Relaxed structures from a DFT study of Sb on Al's site at the Sb core of the 90° Shockley partial in AlSb (F-43m)

They can include metastable forms and reference structures, such as a clean host or a free molecule. Learned potentials proposed many of the starting structures, and made any amorphous part.

The defect in the dipole's cell (Al287Sb289, charge -1, net moment 1 μB), relaxed in r2SCAN:
576
Lattice="21.3824 -21.4636 0.0156 23.9224 21.4636 -0.0279 0 0 17.4789" pbc="T T T"
Sb 22.256 -18.346 0.017
Al 24.754 -17.446 0.019
Sb 24.636 -14.772 0.01
Al 19.624 -13.839 0.012
Sb 11.96 -11.174 0.019
Sb 19.569 -11.16 0.009
Al 22.094 -10.278 0.006
Sb 22.114 -7.601 0.006
Al 32.084 -6.843 0.012
Al 9.366 -6.677 0.019
Al 24.636 -6.709 0.002
Sb 32.096 -4.208 0.004
Sb 39.427 -4.066 0.023
Sb 9.271 -3.998 0.022
Sb 24.75 -4.031 -0.002
Al 4.173 -3.131 0.018
Al 19.777 -3.122 0
Sb 20.153 -0.461 -0.004
Al 1.25 0.447 0.031
Sb 23.036 3.124 -0.002
Sb 15.641 3.264 -0.006
Al 33.364 3.864 0.012
Al 25.582 4.023 0
Al 18.13 4.093 0.003
Sb 33.362 6.593 0.031
Sb 18.202 6.75 0.007
Sb 25.697 6.701 0
Al 20.704 7.626 0
Al 28.24 7.572 0.009
Al 35.891 7.58 -0.003
Sb 13.212 10.261 -0.013
Sb 20.721 10.294 0.006
Sb 28.271 10.258 0.003
Al 15.704 11.164 0.031
Al 23.227 11.187 -0.003
Al 30.804 11.152 0.014
Sb 30.77 13.842 -0.002
Sb 23.181 13.863 -0.003
Al 18.152 14.725 0.008
Al 25.695 14.751 -0.007
Sb 25.579 17.428 -0.013
Al 20.519 18.33 -0.006
Al 34.525 -3.186 0.149
Sb 3.797 -0.463 0.099
Al 8.665 0.425 0.065
Sb 15.658 13.833 0.079
Sb 34.053 -0.54 0.263
Al 15.09 0.678 0.319
Al 12.73 0.664 1.405
Sb 13.314 -3.895 2.021
Al 13.254 -6.6 2.118
Sb 31.349 -0.657 2.136
Sb 38.137 -0.478 2.088
Al 26.455 0.446 2.115
Sb 11.946 3.174 2.06
Al 7.077 4.073 2.143
Al 14.391 4.154 2.149
Al 9.486 7.636 2.121
Sb 18.5 -18.314 2.201
Al 21.014 -17.424 2.204
Sb 20.882 -14.751 2.197
Sb 28.376 -14.729 2.171
Al 23.393 -13.866 2.194
Al 15.821 -13.83 2.2
Sb 23.335 -11.193 2.19
Sb 30.835 -11.175 2.167
Sb 15.774 -11.143 2.19
Al 18.311 -10.255 2.197
Al 25.842 -10.3 2.19
Al 33.355 -10.339 2.187
Al 10.694 -10.242 2.21
Sb 33.334 -7.69 2.196
Sb 18.331 -7.572 2.202
Sb 25.847 -7.634 2.187
Sb 10.703 -7.528 2.2
Al 28.357 -6.77 2.18
Al 20.872 -6.694 2.194
Sb 28.413 -4.108 2.177
Sb 5.491 -4.008 2.211
Sb 20.995 -4.015 2.199
Al 30.918 -3.272 2.178
Al 38.193 -3.176 2.217
Al 15.958 -3.066 2.16
Al 23.538 -3.115 2.184
Al 8.015 -3.049 2.246
Sb 23.891 -0.448 2.172
Al 19.033 0.45 2.215
Al 42.82 0.483 2.169
Sb 4.618 3.109 2.187
Sb 19.3 3.124 2.187
Sb 26.86 3.109 2.169
Sb 34.808 3.121 2.228
Al 29.461 3.945 2.179
Al 21.811 4.029 2.186
Al 37.364 4.032 2.191
Sb 29.525 6.645 2.181
Sb 21.929 6.706 2.184
Sb 37.213 6.712 2.179
Sb 14.456 6.795 2.183
Al 32.084 7.517 2.217
Al 16.963 7.628 2.19
Al 24.446 7.607 2.183
Sb 32.101 10.235 2.193
Sb 16.965 10.288 2.202
Sb 24.482 10.287 2.184
Al 19.462 11.179 2.188
Al 27.007 11.179 2.183
Sb 19.414 13.849 2.189
Sb 26.977 13.863 2.181
Al 21.911 14.749 2.181
Al 29.503 14.771 2.185
Sb 21.79 17.423 2.173
Al 24.284 18.324 2.169
Sb 23.951 20.999 2.175
Al 35.791 -6.704 2.275
Sb 16.541 -0.448 2.253
Al 5.115 0.453 2.259
Sb 35.696 -4.014 2.38
Sb 7.714 -0.375 2.417
Sb 35.42 0.307 2.572
Sb 12.769 -0.408 3.934
Sb 14.499 -7.518 4.341
Al 12.157 -3.004 4.265
Sb 27.606 -0.479 4.313
Al 30.164 0.358 4.304
Al 39.147 0.498 4.343
Sb 15.558 3.113 4.311
Al 10.745 4.118 4.27
Sb 10.729 6.774 4.294
Sb 22.265 -18.34 4.391
Al 24.765 -17.441 4.389
Sb 24.637 -14.771 4.38
Sb 17.101 -14.733 4.385
Al 27.136 -13.875 4.372
Al 19.625 -13.848 4.385
Sb 11.961 -11.189 4.387
Sb 19.572 -11.171 4.378
Sb 27.075 -11.21 4.371
Al 22.095 -10.286 4.376
Al 29.579 -10.335 4.357
Al 14.488 -10.227 4.367
Sb 29.56 -7.686 4.368
Sb 22.117 -7.61 4.373
Al 32.076 -6.882 4.382
Al 17.062 -6.655 4.385
Al 24.635 -6.711 4.371
Al 9.447 -6.553 4.389
Sb 32.047 -4.258 4.37
Sb 39.46 -4.061 4.389
Sb 17.154 -3.967 4.394
Sb 24.749 -4.037 4.366
Sb 9.476 -3.82 4.395
Al 4.143 -3.142 4.384
Al 19.743 -3.103 4.381
Al 27.271 -3.144 4.363
Sb 3.788 -0.469 4.38
Sb 41.661 -0.446 4.372
Al 15.268 0.426 4.41
Al 1.264 0.455 4.369
Al 22.689 0.456 4.387
Sb 30.729 3.01 4.371
Sb 23.049 3.124 4.365
Sb 38.634 3.143 4.39
Sb 8.251 3.251 4.36
Al 18.058 4.017 4.362
Al 25.596 4.021 4.35
Al 41.157 4.054 4.368
Sb 33.368 6.54 4.393
Sb 18.169 6.694 4.37
Sb 25.711 6.705 4.359
Al 13.222 7.648 4.364
Al 20.676 7.592 4.366
Al 28.254 7.589 4.354
Al 35.888 7.561 4.371
Sb 13.21 10.295 4.371
Sb 20.706 10.266 4.367
Sb 28.296 10.284 4.36
Al 15.713 11.165 4.381
Al 23.213 11.17 4.367
Al 30.834 11.198 4.364
Sb 15.679 13.825 4.401
Sb 23.17 13.847 4.365
Sb 30.837 13.909 4.361
Al 18.166 14.731 4.377
Al 25.681 14.739 4.363
Sb 25.558 17.415 4.357
Al 20.548 18.335 4.364
Sb 20.133 -0.441 4.453
Al 33.38 3.788 4.464
Al 34.419 -3.159 4.607
Al 8.828 0.66 4.702
Sb 33.775 -0.556 5.049
Al 11.188 0.651 5.785
Sb 11.922 3.164 6.435
Sb 30.832 -11.189 6.541
Sb 15.771 -11.15 6.548
Al 13.248 -6.6 6.546
Sb 13.303 -3.893 6.539
Sb 31.25 -0.717 6.467
Sb 37.905 -0.491 6.46
Al 26.445 0.461 6.513
Sb 26.841 3.123 6.537
Al 14.414 4.04 6.509
Al 21.799 4.016 6.544
Al 29.422 3.988 6.517
Sb 14.443 6.709 6.529
Sb 21.921 6.697 6.55
Sb 29.512 6.676 6.539
Al 32.072 7.539 6.548
Al 9.488 7.618 6.495
Al 16.941 7.603 6.55
Al 24.444 7.593 6.543
Sb 24.477 10.274 6.548
Sb 32.095 10.25 6.546
Al 27.003 11.16 6.544
Sb 19.423 13.822 6.548
Sb 26.964 13.842 6.545
Al 29.488 14.743 6.539
Sb 21.802 17.418 6.549
Sb 18.498 -18.327 6.588
Al 21.011 -17.431 6.582
Sb 20.878 -14.756 6.574
Sb 28.37 -14.727 6.573
Al 23.391 -13.871 6.569
Al 15.809 -13.837 6.565
Sb 23.33 -11.198 6.564
Al 18.309 -10.268 6.56
Al 25.838 -10.306 6.554
Al 33.34 -10.33 6.572
Al 10.693 -10.246 6.568
Sb 33.327 -7.684 6.58
Sb 18.337 -7.588 6.553
Sb 25.838 -7.641 6.559
Sb 10.7 -7.533 6.57
Al 28.348 -6.784 6.555
Al 35.821 -6.809 6.616
Al 20.876 -6.704 6.557
Sb 28.388 -4.129 6.563
Sb 5.463 -4.043 6.559
Sb 21.001 -4.029 6.551
Al 30.894 -3.332 6.551
Al 38.202 -3.169 6.561
Al 7.975 -3.074 6.56
Al 23.543 -3.123 6.552
Al 15.913 -3.034 6.601
Sb 23.915 -0.46 6.553
Al 4.895 0.439 6.613
Al 18.819 0.459 6.621
Al 42.872 0.475 6.552
Sb 4.61 3.116 6.564
Sb 19.272 3.117 6.552
Al 37.306 4.021 6.585
Al 7.078 4.077 6.573
Sb 37.205 6.704 6.557
Sb 16.954 10.27 6.561
Al 19.46 11.155 6.551
Al 21.915 14.743 6.553
Al 24.297 18.326 6.55
Sb 24.021 21.009 6.557
Sb 35.773 -4.159 6.656
Sb 7.382 -0.453 6.658
Sb 34.788 3.045 6.683
Sb 16.21 -0.363 6.77
Al 35.404 0.41 6.915
Sb 11.153 -0.436 8.296
Al 11.787 -3.035 8.626
Al 30.222 0.438 8.648
Al 39.119 0.426 8.629
Al 10.758 4.098 8.632
Al 27.131 -13.826 8.745
Sb 27.089 -11.165 8.742
Al 14.493 -10.264 8.736
Al 22.086 -10.284 8.748
Al 29.601 -10.295 8.726
Sb 14.529 -7.571 8.708
Sb 22.109 -7.606 8.749
Sb 29.609 -7.631 8.737
Al 17.082 -6.691 8.741
Al 24.631 -6.71 8.745
Sb 39.456 -4.115 8.725
Sb 17.21 -4.014 8.735
Sb 24.743 -4.031 8.747
Al 19.773 -3.123 8.74
Al 27.267 -3.129 8.738
Sb 20.154 -0.461 8.733
Sb 27.659 -0.463 8.686
Sb 41.643 -0.468 8.712
Al 22.683 0.46 8.718
Sb 8.316 3.112 8.725
Sb 23.035 3.125 8.732
Sb 30.689 3.087 8.706
Sb 15.643 3.263 8.73
Al 25.582 4.023 8.723
Al 41.122 4.038 8.745
Al 18.131 4.096 8.738
Sb 25.697 6.701 8.732
Sb 10.72 6.75 8.676
Sb 18.201 6.755 8.739
Al 13.226 7.599 8.713
Al 20.705 7.625 8.737
Al 28.24 7.574 8.73
Al 35.872 7.57 8.736
Sb 13.215 10.248 8.721
Sb 20.719 10.294 8.742
Sb 28.269 10.259 8.734
Al 30.804 11.149 8.735
Al 23.228 11.182 8.736
Sb 30.77 13.839 8.73
Sb 23.181 13.858 8.74
Al 18.169 14.688 8.731
Al 25.696 14.745 8.736
Sb 25.58 17.422 8.735
Al 20.533 18.315 8.731
Sb 22.268 -18.345 8.768
Al 24.763 -17.441 8.764
Sb 24.645 -14.764 8.754
Sb 17.077 -14.746 8.755
Al 19.606 -13.853 8.757
Sb 11.955 -11.181 8.759
Sb 19.56 -11.172 8.751
Al 32.123 -6.774 8.761
Al 9.364 -6.676 8.755
Sb 32.17 -4.108 8.754
Sb 9.27 -3.997 8.76
Al 4.174 -3.136 8.764
Al 1.269 0.448 8.807
Al 8.665 0.423 8.806
Sb 38.603 3.082 8.756
Al 33.306 3.921 8.78
Sb 33.33 6.629 8.75
Al 15.713 11.135 8.755
Sb 15.677 13.793 8.788
Al 34.688 -3.288 8.91
Sb 3.81 -0.466 8.856
Al 15.093 0.677 9.056
Sb 35.22 -0.682 9.394
Al 12.731 0.661 10.142
Sb 37.842 -0.652 10.708
Sb 13.313 -3.893 10.759
Sb 11.948 3.17 10.798
Sb 18.501 -18.328 10.943
Al 21.013 -17.425 10.946
Sb 20.879 -14.752 10.937
Sb 28.374 -14.734 10.911
Al 15.755 -13.891 10.937
Al 23.392 -13.861 10.934
Sb 15.745 -11.188 10.929
Sb 23.341 -11.186 10.928
Sb 30.827 -11.19 10.905
Al 33.347 -10.372 10.919
Al 18.286 -10.282 10.937
Al 25.85 -10.285 10.928
Al 10.691 -10.236 10.945
Sb 33.329 -7.729 10.924
Sb 18.317 -7.593 10.942
Sb 25.867 -7.614 10.925
Sb 10.701 -7.523 10.937
Al 20.859 -6.705 10.934
Al 28.38 -6.733 10.917
Al 13.253 -6.598 10.856
Sb 28.467 -4.058 10.914
Sb 20.982 -4.024 10.941
Al 38.235 -3.291 10.933
Al 30.982 -3.198 10.927
Al 15.957 -3.065 10.899
Al 23.523 -3.118 10.927
Sb 31.276 -0.519 10.856
Sb 23.864 -0.449 10.921
Al 26.417 0.46 10.871
Al 42.776 0.463 10.923
Sb 4.624 3.105 10.928
Sb 19.301 3.13 10.925
Sb 26.833 3.121 10.911
Al 37.182 3.883 10.923
Al 21.815 4.031 10.925
Al 29.419 3.983 10.915
Al 7.08 4.069 10.883
Al 14.393 4.149 10.887
Sb 37.136 6.607 10.913
Sb 21.929 6.709 10.924
Sb 29.508 6.673 10.92
Sb 14.459 6.789 10.92
Al 9.482 7.624 10.86
Al 16.966 7.623 10.929
Al 24.45 7.604 10.922
Al 32.062 7.554 10.944
Sb 16.966 10.28 10.943
Sb 24.482 10.284 10.925
Sb 32.091 10.261 10.927
Al 19.464 11.172 10.931
Al 27.009 11.172 10.923
Sb 19.412 13.841 10.935
Sb 26.977 13.856 10.923
Al 21.908 14.742 10.925
Al 29.504 14.762 10.923
Sb 21.783 17.415 10.922
Al 24.278 18.32 10.915
Sb 23.923 20.993 10.928
Al 35.82 -6.864 11.023
Sb 5.493 -4.016 10.953
Al 8.017 -3.053 10.987
Sb 16.543 -0.446 10.992
Al 5.127 0.45 11.008
Al 19.035 0.454 10.953
Sb 34.531 3.023 11.012
Sb 35.777 -4.22 11.122
Sb 7.722 -0.378 11.16
Al 33.737 0.444 11.278
Sb 12.771 -0.407 12.673
Al 12.158 -3.003 13.004
Al 30.091 0.425 13.02
Al 38.868 0.439 13.025
Al 10.747 4.111 13.009
Sb 10.729 6.766 13.032
Sb 22.274 -18.343 13.124
Al 24.771 -17.44 13.126
Sb 17.073 -14.758 13.115
Sb 24.638 -14.77 13.117
Al 19.604 -13.863 13.118
Al 27.136 -13.874 13.11
Sb 11.957 -11.184 13.121
Sb 19.563 -11.183 13.114
Sb 27.075 -11.209 13.108
Al 22.088 -10.291 13.112
Al 29.578 -10.337 13.094
Al 14.484 -10.229 13.102
Sb 29.559 -7.686 13.101
Sb 22.116 -7.614 13.11
Sb 14.497 -7.52 13.078
Al 32.08 -6.907 13.104
Al 17.059 -6.656 13.123
Al 24.635 -6.71 13.106
Al 9.447 -6.552 13.129
Sb 32.068 -4.276 13.089
Sb 17.15 -3.968 13.134
Sb 24.751 -4.035 13.101
Sb 9.479 -3.82 13.136
Al 4.142 -3.148 13.125
Al 19.737 -3.103 13.121
Al 27.272 -3.137 13.094
Sb 3.784 -0.475 13.119
Sb 27.571 -0.465 13.076
Sb 41.472 -0.459 13.056
Al 15.27 0.428 13.15
Al 1.259 0.451 13.104
Al 22.677 0.46 13.137
Sb 15.56 3.115 13.053
Sb 23.046 3.126 13.11
Sb 30.669 3.067 13.123
Sb 38.574 3.109 13.089
Sb 8.254 3.247 13.1
Al 18.06 4.019 13.104
Al 25.591 4.027 13.104
Al 41.115 4.026 13.083
Sb 18.169 6.697 13.115
Sb 25.71 6.709 13.106
Al 13.223 7.634 13.102
Al 20.677 7.594 13.11
Al 28.253 7.592 13.11
Al 35.873 7.568 13.099
Sb 13.211 10.278 13.107
Sb 20.703 10.269 13.115
Sb 28.295 10.285 13.108
Al 15.72 11.126 13.141
Al 23.212 11.168 13.11
Al 30.832 11.2 13.113
Sb 23.167 13.845 13.11
Sb 30.838 13.909 13.105
Al 18.162 14.711 13.131
Al 25.68 14.734 13.105
Sb 25.555 17.41 13.099
Al 20.521 18.336 13.102
Sb 39.446 -4.083 13.161
Sb 20.124 -0.44 13.196
Al 33.286 3.935 13.188
Sb 33.325 6.638 13.153
Sb 15.689 13.776 13.187
Al 34.492 -3.314 13.287
Al 8.836 0.658 13.443
Sb 33.981 -0.692 13.714
Al 11.193 0.651 14.527
Sb 31.354 -0.705 15.068
Al 42.79 0.462 15.225
Sb 11.924 3.164 15.177
Al 9.487 7.612 15.232
Sb 18.491 -18.329 15.292
Al 21.008 -17.434 15.304
Sb 20.874 -14.758 15.304
Sb 28.369 -14.73 15.311
Al 23.388 -13.871 15.303
Al 15.811 -13.832 15.298
Sb 23.331 -11.196 15.299
Sb 30.829 -11.196 15.277
Sb 15.772 -11.145 15.282
Al 18.31 -10.266 15.296
Al 25.839 -10.302 15.29
Al 33.34 -10.345 15.303
Al 10.694 -10.243 15.309
Sb 33.319 -7.702 15.31
Sb 18.338 -7.587 15.29
Sb 25.844 -7.633 15.292
Sb 10.701 -7.531 15.309
Al 28.356 -6.772 15.287
Al 20.877 -6.703 15.293
Al 13.249 -6.599 15.284
Sb 28.409 -4.108 15.283
Sb 5.465 -4.044 15.299
Sb 21.002 -4.028 15.287
Sb 13.303 -3.891 15.278
Al 30.929 -3.337 15.268
Al 38.168 -3.173 15.327
Al 7.977 -3.075 15.3
Al 23.544 -3.122 15.288
Al 15.912 -3.033 15.342
Sb 23.91 -0.459 15.3
Sb 37.833 -0.494 15.282
Al 4.899 0.438 15.345
Al 26.436 0.465 15.284
Sb 4.611 3.115 15.302
Sb 19.272 3.117 15.295
Sb 26.836 3.126 15.296
Sb 34.769 3.093 15.331
Al 14.415 4.042 15.251
Al 21.798 4.017 15.29
Al 29.416 3.987 15.309
Al 37.295 4.044 15.287
Al 7.079 4.075 15.311
Sb 14.443 6.71 15.273
Sb 21.921 6.698 15.293
Sb 29.511 6.677 15.304
Sb 37.203 6.722 15.282
Al 16.942 7.599 15.302
Al 24.443 7.594 15.29
Al 32.063 7.56 15.334
Sb 16.955 10.265 15.329
Sb 24.478 10.274 15.292
Sb 32.091 10.265 15.307
Al 19.456 11.161 15.302
Al 27.004 11.16 15.292
Sb 19.415 13.832 15.311
Sb 26.965 13.842 15.287
Al 29.489 14.742 15.283
Al 21.907 14.751 15.294
Sb 21.785 17.43 15.288
Al 24.284 18.33 15.284
Sb 23.965 21.009 15.262
Al 35.805 -6.807 15.375
Sb 7.385 -0.454 15.396
Al 18.814 0.46 15.365
Sb 35.738 -4.152 15.455
Sb 16.206 -0.361 15.511
Al 35.354 0.482 15.632
Sb 11.154 -0.436 17.038
Al 39.155 0.522 17.343
Sb 14.532 -7.565 17.446
Al 11.787 -3.035 17.367
Sb 27.721 -0.474 17.407
Sb 41.651 -0.449 17.443
Al 30.337 0.358 17.404
Al 10.758 4.102 17.373
Sb 10.721 6.755 17.417
Sb 17.099 -14.721 17.486
Al 27.123 -13.839 17.482
Sb 27.074 -11.182 17.479
Al 14.5 -10.257 17.473
Al 29.585 -10.322 17.462
Sb 29.572 -7.669 17.473
Al 17.087 -6.687 17.479
Sb 17.212 -4.011 17.473
Al 27.276 -3.131 17.469
Al 22.681 0.459 17.465
Sb 30.743 3.031 17.458
Sb 8.316 3.114 17.465
Sb 38.638 3.159 17.454
Al 41.161 4.065 17.458
Al 13.225 7.609 17.455
